DFT results

According to r²SCAN, the (11-20) face of TiTa2WN4 (P3m1, trigonal) (7.2-Å-thick slab) has a workfunction of 4.48 eV.
According to HISS, scandium digermanide (ScGe2) (Fddd, orthorhombic) has an average DOS within approximately ±0.4 eV of the Fermi level of 0.323 states/eV per atom.
At the HSEsol level, a film with its surfaces parallel to the (100) planes of BaRuIrAs2 (~8 Å thick, outermost Ru replaced by Co) (remark: doubtful) shows a workfunction of 3.80 eV.
According to r²SCAN, the (100) surface of In2PSb (Ima2) (10.9 Å film) has an average nearest-neighbor distance of 2.618 Å, a film thickness measured between the outermost atomic centers of 9.563 Å and a shortest interatomic distance of 2.513 Å.
At the SevenNet-l3i5 (machine-learned potential) level, a Ti substitutional on Ga (Ti_Ga) (site 2 of 2) in Ag2CdZn3Ga2S8 (P1, triclinic) (1 out of 4) shows a ΔE_sub of -1.28 eV.
At the HSE06 level, the (10-10) surface of La3Rh2In3 (P-62m) (19.8 Å film) shows an average DOS within approximately ±0.2 eV of the Fermi level of 0.527 states/eV per atom.
According to r²SCAN, IrPdSi2 (P2_1/m, monoclinic) has an average DOS within approximately ±0.2 eV of the Fermi level of 0.215 states/eV per atom, a polycrystalline shear modulus in the Voigt-Reuss-Hill approximation of 90.82 GPa, a Hill-averaged Young's modulus of 235.5 GPa, a Voigt-Reuss-Hill Poisson ratio ν_VRH of 0.296, a polycrystalline longitudinal elastic wave velocity v_l of 5.582 km/s and a transverse acoustic velocity v_T in polycrystalline form of 3.003 km/s.
According to GW (G0W0 from r2SCAN), the (100) surface of CaZrV2O8 (I-4m2) (3.5 Å film) has a calculated bandgap energy of 6.24 eV.